Simulation summary

We ran r2SCAN on Ti3MnFe4 in P4/mmm and found that its number of electrons in occupied 3d states per Ti atom is 2.9, its EF-referenced center of mass of the occupied Ti 3d partial DOS is -1.89 eV, its number of electrons in occupied 3d states per Mn atom is 5.8, its EF-referenced center of mass of the occupied Mn 3d partial DOS is -2.13 eV, its number of electrons in occupied 3d states per Fe atom is 6.8 and its EF-referenced center of mass of the occupied Fe 3d partial DOS is -2.23 eV.

We ran r2SCAN+rVV10 on In₂ZrBr₂Cl₄ in C2/m and found that its number of electrons in occupied 3p states per Cl atom is 5.4 and its normalized first moment of the occupied Cl 3p projected density of states about the VBM is -2.72 eV.

When GeO2 in I-4m2 is calculated with r2SCAN, the number of electrons in occupied 4s states per Ge atom is 0.5, the normalized first moment of the occupied Ge 4s projected density of states about the VBM is -7.04 eV, the number of electrons in occupied 4p states per Ge atom is 0.9, the normalized first moment of the occupied Ge 4p projected density of states about the VBM is -3.56 eV, the number of electrons in occupied 2p states per O atom is 5.0 and the normalized first moment of the occupied O 2p projected density of states about the VBM is -1.74 eV.

When CaVSb₃ in Pbcm is calculated with r2SCAN+rVV10, the number of electrons in occupied 3d states per V atom is 4.0, the EF-referenced center of mass of the occupied V 3d partial DOS is -1.61 eV, the number of electrons in occupied 5s states per Sb atom is 1.7, the EF-referenced center of mass of the occupied Sb 5s partial DOS is -9.34 eV, the number of electrons in occupied 5p states per Sb atom is 3.8 and the EF-referenced center of mass of the occupied Sb 5p partial DOS is -2.75 eV.

We ran r2SCAN on Er(SeO₃)F in P2₁/c and found that its number of electrons in occupied 2p states per F atom is 5.6 and its normalized first moment of the occupied F 2p projected density of states about the VBM is -3.47 eV.

We ran r2SCAN+rVV10 on C₁₂H₁₃BrO₂ in C2 and found that its number of electrons in occupied 4p states per Br atom is 5.0 and its normalized first moment of the occupied Br 4p projected density of states about the VBM is -1.95 eV.

We ran r2SCAN on SrLaGa₂ in P2₁/m and found that its number of electrons in occupied 5d states per La atom is 2.1, its EF-referenced center of mass of the occupied La 5d partial DOS is -1.49 eV, its number of electrons in occupied 4f states per La atom is 0.1, its EF-referenced center of mass of the occupied La 4f partial DOS is -0.90 eV, its number of electrons in occupied 4s states per Ga atom is 1.2 and its EF-referenced center of mass of the occupied Ga 4s partial DOS is -5.74 eV.

When BaCa₃Pt in Pmn2₁ is calculated with r2SCAN+rVV10, the number of electrons in occupied 5p states per Ba atom is 6.0, the EF-referenced center of mass of the occupied Ba 5p partial DOS is -14.35 eV, the number of electrons in occupied 5d states per Pt atom is 9.5 and the EF-referenced center of mass of the occupied Pt 5d partial DOS is -3.32 eV.

We ran r2SCAN+rVV10 on Cs₂RbScBi₂ in Ibam and found that its number of electrons in occupied 5p states per Cs atom is 6.0, its normalized first moment of the occupied Cs 5p projected density of states about the VBM is -9.89 eV, its number of electrons in occupied 4p states per Rb atom is 6.0, its normalized first moment of the occupied Rb 4p projected density of states about the VBM is -12.41 eV, its number of electrons in occupied 3d states per Sc atom is 1.6 and its normalized first moment of the occupied Sc 3d projected density of states about the VBM is -1.05 eV.

When Ce4GePo3 in I4/mmm is calculated with r2SCAN+rVV10, the number of electrons in occupied 4p states per Ge atom is 3.1, the EF-referenced center of mass of the occupied Ge 4p partial DOS is -1.54 eV, the number of electrons in occupied 6p states per Po atom is 4.3 and the EF-referenced center of mass of the occupied Po 6p partial DOS is -3.71 eV.

We ran r2SCAN+rVV10 on TaRu₂Te₆ in C2/m and found that its number of electrons in occupied 5p states per Te atom is 4.1 and its EF-referenced center of mass of the occupied Te 5p partial DOS is -3.53 eV.

When TlCu₄S₃ in P4/mmm is calculated with r2SCAN, the number of electrons in occupied 6s states per Tl atom is 1.9, the EF-referenced center of mass of the occupied Tl 6s partial DOS is -5.08 eV, the number of electrons in occupied 6p states per Tl atom is 0.9, the number of electrons in occupied 3d states per Cu atom is 9.7, the EF-referenced center of mass of the occupied Cu 3d partial DOS is -2.42 eV and the number of electrons in occupied 3p states per S atom is 4.9.